Computed values

| Crystal | Space group | Method | Remark | Energy of mixing from Rb2Au2SeTe and Rb2Au2SeS in the Amm2 structure [meV/atom] |
|---|---|---|---|---|
| Au₄Rb₄Se₂TeS | Imm2, orthorhombic | DFT-LDA | doubtful: it relaxed to a cell whose proportions differ from the given one's by over 8% | -0.530 |